[HSE] NaCdAlS3 (Cc): calculated minimum vertical gap between the valence and conduction bands = 3.82 eV
[r2SCAN+rVV10] V2ScTe3 (P6322, hexagonal): enthalpy of formation = -0.8 eV atom⁻¹
[r²SCAN] TiC2N4 (Pn-3m, cubic): calculated energy gap = 2.0 eV
[r2SCAN+U] K3Mn2HfO6 (C2) (remark: the magnetic order is undecided): total magnetic moment per atom = 0.8 μB/atom
[r²SCAN] K2Th2Se5 (Cmc21), (010) surface (remark: perhaps lowered by a distortion): surface energy σ = 0.3 J/m²
[r2SCAN+U+rVV10] MnSi2O6 (P-1, triclinic): E_exf per unit area = 17.1 meV/Å²
[r²SCAN] Hf2MnTe2 (I4/mmm, tetragonal): total magnetic moment per atom = 0.0 μB/atom
[r²SCAN] NbTaTi3C4N(010) surface (Cm, monoclinic): surface energy σ = 1.7 J/m²
[r2SCAN+U] Ni9O14 (P-1, triclinic): bulk modulus B = 135 GPa
[r²SCAN] Nb8O7N9 (P1, triclinic): V/N = 11 Å³ per atom
[r²SCAN] Ir2W7Er (P4/mmm, tetragonal), element: Ir: specific surface energy of the easiest face in its most favourable termination = 1.80 J/m², electron work function for the energetically most favorable surface orientation and termination = 2.19 eV, Ir fraction of the lowest-energy surface in top view = 50 %
[r²SCAN] PbNi(101) surface (P4/nmm, tetragonal), spin-restricted: surface energy σ = 0.2 J/m²